According to r2SCANh, dmitryivanovite (Al2CaO4) has a total magnetic moment per atom of 0.00 μB per atom. At the r2SCAN level, TiFe2O5 (Cmc2_1, no. 36) shows a total magnetic moment per atom of 0.00 μB per atom. According to r2SCAN, CoPrGe3 (I4mm, no. 107) (remark: 4f moments left out) has a total magnetic moment per atom of 0.00 μB per atom. According to r2SCAN+rVV10, KAsTe2 (C2, no. 5) has a total magnetic moment per atom of 0.00 μB per atom. According to r2SCAN, C14 Zn2Ti has a total magnetic moment per atom of 0.46 μB per atom. At the r2SCAN level, LaGeBO5 (P31) shows a total magnetic moment per atom of 0.00 μB per atom. According to HSE06, Sr6YAlB6O18 (R-3, no. 148) has a total magnetic moment per atom of 0.00 μB per atom. At the HSE06 level, Sn3Te4 (R-3m, no. 166) shows a total magnetic moment per atom of 0.00 μB per atom. According to r2SCAN+rVV10, NbErN2 (P6_3/mmc, no. 194) (remark: 4f moments left out) has a total magnetic moment per atom of 0.00 μB per atom. At the r2SCAN+rVV10 level, HfSnTe3 (Pnma) shows a total magnetic moment per atom of 0.00 μB per atom. At the HSE06 level, Mg3SeS2 (P-3m1, no. 164) shows a total magnetic moment per atom of 0.00 μB per atom. At the r2SCAN level, Zr4CN (Imma, no. 74) (remark: the magnetic order is undecided) shows a total magnetic moment per atom of 0.07 μB per atom. According to r2SCAN, Ir4ZrMg3 (P4/mmm, no. 123) has a total magnetic moment per atom of 0.00 μB per atom. At the r2SCAN level, Ti3Ge (I-4) (remark: the magnetic order is undecided) shows a total magnetic moment per atom of 0.00 μB per atom. According to r2SCAN, LiGdCuTe4 (Pmm2) (remark: the magnetic order is undecided) has a total magnetic moment per atom of 0.00 μB per atom. At the HSE06 level, DyTiO3Cl (C2/m) (remark: 4f moments left out) shows a total magnetic moment per atom of 0.00 μB per atom. At the HSE06 level, AlHg2AgSe4 (I-4, no. 82) shows a total magnetic moment per atom of 0.00 μB per atom. At the r2SCAN+rVV10 level, N2S3O (P2_12_12_1, no. 19) shows a total magnetic moment per atom of 0.00 μB per atom. At the optB86b-vdW level, CsICl2 (R-3m, no. 166) shows a total magnetic moment per atom of 0.00 μB per atom. At the r2SCAN+rVV10 level, FeAsTe (P21/c) shows a total magnetic moment per atom of 0.00 μB per atom. According to r2SCAN, ε-NbN has a total magnetic moment per atom of 0.00 μB per atom. At the r2SCAN level, MnCo4S8 (F-43m, no. 216) shows a total magnetic moment per atom of 0.23 μB per atom. According to r2SCAN+rVV10, In4Mg7La3 (Immm, no. 71) has a total magnetic moment per atom of 0.00 μB per atom. At the r2SCAN+U level, Mg2VO3 (P-3m1) shows a total magnetic moment per atom of 0.00 μB per atom. At the r2SCAN+rVV10 level, In2Si2O7 (C2/m, no. 12) shows a total magnetic moment per atom of 0.00 μB per atom. According to r2SCAN, AlDyO3 perovskite (remark: 4f moments left out) has a total magnetic moment per atom of 0.00 μB per atom. At the r2SCAN level, Ta2MgN3 (P6_3/mcm, no. 193) shows a total magnetic moment per atom of 0.00 μB per atom. At the vdW-DF-cx level, Y2SeS2 (Pnma, no. 62) shows a total magnetic moment per atom of 0.00 μB per atom. According to r2SCAN+rVV10, Pt2MgGe (Cmcm, no. 63) has a total magnetic moment per atom of 0.00 μB per atom. According to HSE06, Mo4Ca7O19 (C2/m, no. 12) has a total magnetic moment per atom of 0.00 μB per atom. According to rev-vdW-DF2, MoTeSe (P-3m1, no. 164) has a total magnetic moment per atom of 0.00 μB per atom. At the r2SCAN level, Al3AuY3 (Cmcm, no. 63) shows a total magnetic moment per atom of 0.00 μB per atom.